CuAgHgGeSe3Te (No. 1) / HISS / ΔE_mix vs. Cm Ag2HgGeSe3Te and Cm Cu2HgGeSe3Te: 2.965 meV/atom